unimolecular rate theory on CCSD(T)//PBE0-D3(BJ) gives gaseous SiI(CH3)3 (N2 bath gas at 100 Pa, reactant at 10 Pa) (remark: the same calculation in ωB97M-V missed its lab check on main-group rates; faster routes may be missing) a log10 of the total first-order rate constant for one-step unimolecular decomposition, in s⁻¹, at 100 °C of -27.1, a log10 of the total first-order rate constant for one-step unimolecular decomposition, in s⁻¹, at 200 °C of -18.5, a log10 of the total first-order rate constant for one-step unimolecular decomposition, in s⁻¹, at 300 °C of -12.8, a log10 of the total first-order rate constant for one-step unimolecular decomposition, in s⁻¹, at 400 °C of -8.8 and a thermal decomposition temperature, defined by k = 0.01 s⁻¹ for total one-step unimolecular decomposition of 655 °C.
unimolecular rate theory on ωB97M(2)//PBE0-D3(BJ) gives gaseous SiHBr3 (N2 bath gas at 100 Pa, reactant at 10 Pa) (remark: the same calculation in ωB97M-V missed its lab check on main-group rates) a log10 of the total first-order rate constant for one-step unimolecular decomposition, in s⁻¹, at 100 °C of -23.4, a log10 of the total first-order rate constant for one-step unimolecular decomposition, in s⁻¹, at 200 °C of -15.5, a log10 of the total first-order rate constant for one-step unimolecular decomposition, in s⁻¹, at 300 °C of -10.4, a log10 of the total first-order rate constant for one-step unimolecular decomposition, in s⁻¹, at 400 °C of -6.9 and a thermal decomposition temperature, defined by k = 0.01 s⁻¹ for total one-step unimolecular decomposition of 630 °C.
unimolecular rate theory on r2SCAN-D4//PBE0-D3(BJ) predicts that gaseous RhO2 (N2 bath gas at 100 Pa, reactant at 10 Pa) (remark: the same calculation in ωB97M-V missed its lab check on main-group rates) has a log10 of the total first-order rate constant for one-step unimolecular decomposition, in s⁻¹, at 100 °C of -42.8, a log10 of the total first-order rate constant for one-step unimolecular decomposition, in s⁻¹, at 200 °C of -31.8, a log10 of the total first-order rate constant for one-step unimolecular decomposition, in s⁻¹, at 300 °C of -24.7 and a log10 of the total first-order rate constant for one-step unimolecular decomposition, in s⁻¹, at 400 °C of -19.7.
unimolecular rate theory on r2SCAN-D4//PBE0-D3(BJ) predicts that gaseous Ti(CH3CH(CH3)O)4 (N2 bath gas at 100 Pa, reactant at 10 Pa) (remark: the same calculation in ωB97M-V missed its lab check on main-group rates) has a log10 of the total first-order rate constant for one-step unimolecular decomposition, in s⁻¹, at 100 °C of -13.3, a log10 of the total first-order rate constant for one-step unimolecular decomposition, in s⁻¹, at 200 °C of -7.6, a log10 of the total first-order rate constant for one-step unimolecular decomposition, in s⁻¹, at 300 °C of -3.8, a log10 of the total first-order rate constant for one-step unimolecular decomposition, in s⁻¹, at 400 °C of -1.2 and a thermal decomposition temperature, defined by k = 0.01 s⁻¹ for total one-step unimolecular decomposition of 365 °C.
unimolecular rate theory on ωB97M(2)//PBE0-D3(BJ) predicts that gaseous Al(dmap)(CH3)2 (10 Pa in 100 Pa of N2, dmap: 1-dimethylamino-2-propoxide) (remark: the same calculation in ωB97M-V missed its lab check on main-group rates) has a log10 of the total first-order rate constant for one-step unimolecular decomposition, in s⁻¹, at 100 °C of -22.5, a log10 of the total first-order rate constant for one-step unimolecular decomposition, in s⁻¹, at 200 °C of -15.0, a log10 of the total first-order rate constant for one-step unimolecular decomposition, in s⁻¹, at 300 °C of -10.0, a log10 of the total first-order rate constant for one-step unimolecular decomposition, in s⁻¹, at 400 °C of -6.2 and a thermal decomposition temperature, defined by k = 0.01 s⁻¹ for total one-step unimolecular decomposition of 535 °C.
unimolecular rate theory on PBE0-D3(BJ) predicts that gaseous Al(CH3CH(CH2)CH3)2I (N2 bath gas at 100 Pa, reactant at 10 Pa) (remark: the same calculation in ωB97M-V missed its lab check on main-group rates) has a log10 of the total first-order rate constant for one-step unimolecular decomposition, in s⁻¹, at 100 °C of -1.8, a log10 of the total first-order rate constant for one-step unimolecular decomposition, in s⁻¹, at 200 °C of 1.3, a log10 of the total first-order rate constant for one-step unimolecular decomposition, in s⁻¹, at 300 °C of 3.4, a log10 of the total first-order rate constant for one-step unimolecular decomposition, in s⁻¹, at 400 °C of 4.9 and a thermal decomposition temperature, defined by k = 0.01 s⁻¹ for total one-step unimolecular decomposition of 95 °C.
unimolecular rate theory on ωB97M(2)//PBE0-D3(BJ) predicts that gaseous Al(CH3CH(CH2)CH3)2(CH3O) (N2 bath gas at 100 Pa, reactant at 10 Pa) (remark: the same calculation in ωB97M-V missed its lab check on main-group rates) has a log10 of the total first-order rate constant for one-step unimolecular decomposition, in s⁻¹, at 100 °C of -10.9, a log10 of the total first-order rate constant for one-step unimolecular decomposition, in s⁻¹, at 200 °C of -5.8, a log10 of the total first-order rate constant for one-step unimolecular decomposition, in s⁻¹, at 300 °C of -2.5, a log10 of the total first-order rate constant for one-step unimolecular decomposition, in s⁻¹, at 400 °C of -0.1 and a thermal decomposition temperature, defined by k = 0.01 s⁻¹ for total one-step unimolecular decomposition of 320 °C.
unimolecular rate theory on CCSD(T)//PBE0-D3(BJ) predicts that gaseous SiH3Cl (N2 bath gas at 100 Pa, reactant at 10 Pa) (remark: the same calculation in ωB97M-V missed its lab check on main-group rates) has a log10 of the total first-order rate constant for one-step unimolecular decomposition, in s⁻¹, at 100 °C of -24.3, a log10 of the total first-order rate constant for one-step unimolecular decomposition, in s⁻¹, at 200 °C of -16.5, a log10 of the total first-order rate constant for one-step unimolecular decomposition, in s⁻¹, at 300 °C of -11.5, a log10 of the total first-order rate constant for one-step unimolecular decomposition, in s⁻¹, at 400 °C of -8.0 and a thermal decomposition temperature, defined by k = 0.01 s⁻¹ for total one-step unimolecular decomposition of 700 °C.
unimolecular rate theory on CCSD(T)//PBE0-D3(BJ) predicts that gaseous Al(CH3CH(CH2)CH3)2Cp (N2 bath gas at 100 Pa, reactant at 10 Pa) (remark: the same calculation in ωB97M-V missed its lab check on main-group rates) has a log10 of the total first-order rate constant for one-step unimolecular decomposition, in s⁻¹, at 100 °C of -6.6, a log10 of the total first-order rate constant for one-step unimolecular decomposition, in s⁻¹, at 200 °C of -2.4, a log10 of the total first-order rate constant for one-step unimolecular decomposition, in s⁻¹, at 300 °C of 0.4, a log10 of the total first-order rate constant for one-step unimolecular decomposition, in s⁻¹, at 400 °C of 2.4 and a thermal decomposition temperature, defined by k = 0.01 s⁻¹ for total one-step unimolecular decomposition of 210 °C.
unimolecular rate theory on r2SCAN-D4//PBE0-D3(BJ) predicts that gaseous Si(CH3)3(OH) (N2 bath gas at 100 Pa, reactant at 10 Pa) (remark: the same calculation in ωB97M-V missed its lab check on main-group rates; faster routes may be missing) has a log10 of the total first-order rate constant for one-step unimolecular decomposition, in s⁻¹, at 100 °C of -21.3, a log10 of the total first-order rate constant for one-step unimolecular decomposition, in s⁻¹, at 200 °C of -14.1, a log10 of the total first-order rate constant for one-step unimolecular decomposition, in s⁻¹, at 300 °C of -9.4, a log10 of the total first-order rate constant for one-step unimolecular decomposition, in s⁻¹, at 400 °C of -6.0 and a thermal decomposition temperature, defined by k = 0.01 s⁻¹ for total one-step unimolecular decomposition of 580 °C.
unimolecular rate theory on ωB97M-V//PBE0-D3(BJ) predicts that gaseous Al(N(CH3)2)Cl2 (N2 bath gas at 100 Pa, reactant at 10 Pa) (remark: this method missed its lab check on main-group rates) has a log10 of the total first-order rate constant for one-step unimolecular decomposition, in s⁻¹, at 100 °C of -9.9, a log10 of the total first-order rate constant for one-step unimolecular decomposition, in s⁻¹, at 200 °C of -5.0, a log10 of the total first-order rate constant for one-step unimolecular decomposition, in s⁻¹, at 300 °C of -1.8, a log10 of the total first-order rate constant for one-step unimolecular decomposition, in s⁻¹, at 400 °C of 0.5 and a thermal decomposition temperature, defined by k = 0.01 s⁻¹ for total one-step unimolecular decomposition of 290 °C.
unimolecular rate theory on CCSD(T)//PBE0-D3(BJ) predicts that gaseous SiBr(CH3)3 (10 Pa in 100 Pa of N2) (remark: the same calculation in ωB97M-V missed its lab check on main-group rates; faster routes may be missing) has a log10 of the total first-order rate constant for one-step unimolecular decomposition, in s⁻¹, at 100 °C of -28.6, a log10 of the total first-order rate constant for one-step unimolecular decomposition, in s⁻¹, at 200 °C of -19.6, a log10 of the total first-order rate constant for one-step unimolecular decomposition, in s⁻¹, at 300 °C of -13.8, a log10 of the total first-order rate constant for one-step unimolecular decomposition, in s⁻¹, at 400 °C of -9.7 and a thermal decomposition temperature, defined by k = 0.01 s⁻¹ for total one-step unimolecular decomposition of 680 °C.
unimolecular rate theory on PBE0-D3(BJ) gives gaseous Zr(CH3)2Cp2 (N2 bath gas at 100 Pa, reactant at 10 Pa) (remark: the same calculation in ωB97M-V missed its lab check on main-group rates; faster routes may be missing) a log10 of the total first-order rate constant for one-step unimolecular decomposition, in s⁻¹, at 100 °C of -9.4, a log10 of the total first-order rate constant for one-step unimolecular decomposition, in s⁻¹, at 200 °C of -4.8, a log10 of the total first-order rate constant for one-step unimolecular decomposition, in s⁻¹, at 300 °C of -1.8, a log10 of the total first-order rate constant for one-step unimolecular decomposition, in s⁻¹, at 400 °C of 0.4 and a thermal decomposition temperature, defined by k = 0.01 s⁻¹ for total one-step unimolecular decomposition of 290 °C.
unimolecular rate theory on ωB97M-V//PBE0-D3(BJ) predicts that gaseous cyclo[CH2CH2CH2CH2CHCH] (N2 bath gas at 100 Pa, reactant at 10 Pa) (remark: this method missed its lab check on main-group rates; faster routes may be missing) has a log10 of the total first-order rate constant for one-step unimolecular decomposition, in s⁻¹, at 100 °C of -23.9, a log10 of the total first-order rate constant for one-step unimolecular decomposition, in s⁻¹, at 200 °C of -16.1, a log10 of the total first-order rate constant for one-step unimolecular decomposition, in s⁻¹, at 300 °C of -11.0, a log10 of the total first-order rate constant for one-step unimolecular decomposition, in s⁻¹, at 400 °C of -7.4 and a thermal decomposition temperature, defined by k = 0.01 s⁻¹ for total one-step unimolecular decomposition of 635 °C.
unimolecular rate theory on r2SCAN-D4//PBE0-D3(BJ) predicts that gaseous CH2CCHC(CH2)OH (N2 bath gas at 100 Pa, reactant at 10 Pa) (remark: the same calculation in ωB97M-V missed its lab check on main-group rates; faster routes may be missing) has a log10 of the total first-order rate constant for one-step unimolecular decomposition, in s⁻¹, at 100 °C of -25.8, a log10 of the total first-order rate constant for one-step unimolecular decomposition, in s⁻¹, at 200 °C of -17.6, a log10 of the total first-order rate constant for one-step unimolecular decomposition, in s⁻¹, at 300 °C of -12.1, a log10 of the total first-order rate constant for one-step unimolecular decomposition, in s⁻¹, at 400 °C of -8.1 and a thermal decomposition temperature, defined by k = 0.01 s⁻¹ for total one-step unimolecular decomposition of 620 °C.
unimolecular rate theory on CCSD(T)//PBE0-D3(BJ) predicts that gaseous CH3C(NH)NH2 (N2 bath gas at 100 Pa, reactant at 10 Pa) (remark: the same calculation in ωB97M-V missed its lab check on main-group rates; faster routes may be missing) has a log10 of the total first-order rate constant for one-step unimolecular decomposition, in s⁻¹, at 100 °C of -23.9, a log10 of the total first-order rate constant for one-step unimolecular decomposition, in s⁻¹, at 200 °C of -16.1, a log10 of the total first-order rate constant for one-step unimolecular decomposition, in s⁻¹, at 300 °C of -11.0, a log10 of the total first-order rate constant for one-step unimolecular decomposition, in s⁻¹, at 400 °C of -7.4 and a thermal decomposition temperature, defined by k = 0.01 s⁻¹ for total one-step unimolecular decomposition of 635 °C.
unimolecular rate theory on PBE0-D3(BJ) gives gaseous SiH(CH3)3 (N2 bath gas at 100 Pa, reactant at 10 Pa) (remark: the same calculation in ωB97M-V missed its lab check on main-group rates) a log10 of the total first-order rate constant for one-step unimolecular decomposition, in s⁻¹, at 100 °C of -29.1, a log10 of the total first-order rate constant for one-step unimolecular decomposition, in s⁻¹, at 200 °C of -20.0, a log10 of the total first-order rate constant for one-step unimolecular decomposition, in s⁻¹, at 300 °C of -14.0, a log10 of the total first-order rate constant for one-step unimolecular decomposition, in s⁻¹, at 400 °C of -9.5 and a thermal decomposition temperature, defined by k = 0.01 s⁻¹ for total one-step unimolecular decomposition of 650 °C.
unimolecular rate theory on ωB97M(2)//PBE0-D3(BJ) gives gaseous SiCl3N(C(CH3)(NCH(CH3)2))(CH(CH3)2) (10 Pa in 100 Pa of N2) (remark: the same calculation in ωB97M-V missed its lab check on main-group rates; faster routes may be missing) a log10 of the total first-order rate constant for one-step unimolecular decomposition, in s⁻¹, at 100 °C of -19.3, a log10 of the total first-order rate constant for one-step unimolecular decomposition, in s⁻¹, at 200 °C of -12.4, a log10 of the total first-order rate constant for one-step unimolecular decomposition, in s⁻¹, at 300 °C of -7.9, a log10 of the total first-order rate constant for one-step unimolecular decomposition, in s⁻¹, at 400 °C of -4.7 and a thermal decomposition temperature, defined by k = 0.01 s⁻¹ for total one-step unimolecular decomposition of 500 °C.
unimolecular rate theory on ωB97M-V//PBE0-D3(BJ) predicts that gaseous BHCl2 (N2 bath gas at 100 Pa, reactant at 10 Pa) (remark: this method missed its lab check on main-group rates) has a log10 of the total first-order rate constant for one-step unimolecular decomposition, in s⁻¹, at 100 °C of -38.4, a log10 of the total first-order rate constant for one-step unimolecular decomposition, in s⁻¹, at 200 °C of -27.8, a log10 of the total first-order rate constant for one-step unimolecular decomposition, in s⁻¹, at 300 °C of -20.9 and a log10 of the total first-order rate constant for one-step unimolecular decomposition, in s⁻¹, at 400 °C of -16.1.
unimolecular rate theory on ωB97M(2)//PBE0-D3(BJ) gives gaseous Al(C2H5)Cl2 (10 Pa in 100 Pa of N2) (remark: the same calculation in ωB97M-V missed its lab check on main-group rates) a log10 of the total first-order rate constant for one-step unimolecular decomposition, in s⁻¹, at 100 °C of -10.4, a log10 of the total first-order rate constant for one-step unimolecular decomposition, in s⁻¹, at 200 °C of -5.6, a log10 of the total first-order rate constant for one-step unimolecular decomposition, in s⁻¹, at 300 °C of -2.4, a log10 of the total first-order rate constant for one-step unimolecular decomposition, in s⁻¹, at 400 °C of -0.1 and a thermal decomposition temperature, defined by k = 0.01 s⁻¹ for total one-step unimolecular decomposition of 315 °C.
unimolecular rate theory on r2SCAN-D4//PBE0-D3(BJ) predicts that gaseous Al(CH2CHCH2)(N(CH3)2)2 (10 Pa in 100 Pa of N2) (remark: the same calculation in ωB97M-V missed its lab check on main-group rates) has a log10 of the total first-order rate constant for one-step unimolecular decomposition, in s⁻¹, at 100 °C of -7.4, a log10 of the total first-order rate constant for one-step unimolecular decomposition, in s⁻¹, at 200 °C of -3.1, a log10 of the total first-order rate constant for one-step unimolecular decomposition, in s⁻¹, at 300 °C of -0.3, a log10 of the total first-order rate constant for one-step unimolecular decomposition, in s⁻¹, at 400 °C of 1.7 and a thermal decomposition temperature, defined by k = 0.01 s⁻¹ for total one-step unimolecular decomposition of 235 °C.
unimolecular rate theory on CCSD(T)//PBE0-D3(BJ) predicts that gaseous Al(CH3CH(CH2)CH3)Cl2 (10 Pa in 100 Pa of N2) (remark: the same calculation in ωB97M-V missed its lab check on main-group rates) has a log10 of the total first-order rate constant for one-step unimolecular decomposition, in s⁻¹, at 100 °C of -5.6, a log10 of the total first-order rate constant for one-step unimolecular decomposition, in s⁻¹, at 200 °C of -1.8, a log10 of the total first-order rate constant for one-step unimolecular decomposition, in s⁻¹, at 300 °C of 0.7, a log10 of the total first-order rate constant for one-step unimolecular decomposition, in s⁻¹, at 400 °C of 2.5 and a thermal decomposition temperature, defined by k = 0.01 s⁻¹ for total one-step unimolecular decomposition of 195 °C.
unimolecular rate theory on ωB97M(2)//PBE0-D3(BJ) gives gaseous Al(CH3CH2CH2CH2)(CH3)2 (10 Pa in 100 Pa of N2) (remark: the same calculation in ωB97M-V missed its lab check on main-group rates) a log10 of the total first-order rate constant for one-step unimolecular decomposition, in s⁻¹, at 100 °C of -4.6, a log10 of the total first-order rate constant for one-step unimolecular decomposition, in s⁻¹, at 200 °C of -0.8, a log10 of the total first-order rate constant for one-step unimolecular decomposition, in s⁻¹, at 300 °C of 1.6, a log10 of the total first-order rate constant for one-step unimolecular decomposition, in s⁻¹, at 400 °C of 3.4 and a thermal decomposition temperature, defined by k = 0.01 s⁻¹ for total one-step unimolecular decomposition of 165 °C.
unimolecular rate theory on r2SCAN-D4//PBE0-D3(BJ) predicts that gaseous Zr(CH3O)(MeCp)2(CH3) (N2 bath gas at 100 Pa, reactant at 10 Pa) (remark: the same calculation in ωB97M-V missed its lab check on main-group rates) has a log10 of the total first-order rate constant for one-step unimolecular decomposition, in s⁻¹, at 100 °C of -5.7, a log10 of the total first-order rate constant for one-step unimolecular decomposition, in s⁻¹, at 200 °C of -1.9, a log10 of the total first-order rate constant for one-step unimolecular decomposition, in s⁻¹, at 300 °C of 0.6, a log10 of the total first-order rate constant for one-step unimolecular decomposition, in s⁻¹, at 400 °C of 2.4 and a thermal decomposition temperature, defined by k = 0.01 s⁻¹ for total one-step unimolecular decomposition of 195 °C.